First-principles data

crystal	symmetry	functional	remark	magnetization M [μB/atom]
In<sub>7</sub>AlP<sub>8</sub>	F-43m	DFT-r2SCAN	-	0.00
PdPt4	Immm	DFT-r2SCAN	the magnetic order is undecided	0.27
K<sub>2</sub>Sb<sub>4</sub>O<sub>11</sub>	C2/m	r²SCANh	-	0.00
TiMnFe<sub>4</sub>	F-43m	DFT-r2SCAN	-	1.88